Simulation summary

1. MnNi5Ga4 (space group P4/mmm): PET-OMat-S (machine-learned potential) (remark: without LO-TO splitting) highest zone-center phonon frequency 245 cm⁻¹
2. AlB2-type YSi<sub>2</sub>, [1-100], [11-20] shear strain component = +1.12%: r2SCAN meta-GGA (remark: doubtful: the k-mesh, or the interpolation on it, may be too coarse) energy relative to the unstrained cell -0.324 meV/atom, shear stress -0.414 GPa
3. SnLa<sub>4</sub>Se<sub>3</sub> (space group I4/mmm, No. 139), under uniaxial strain of -2.25% in the [110] direction, other dimensions fixed: AM05 density of states within about 0.2 eV of the Fermi level 0.441 states/eV per atom
4. PbZn4Te5 (space group I-4m2): r2SCAN meta-GGA calculated band gap 1.06 eV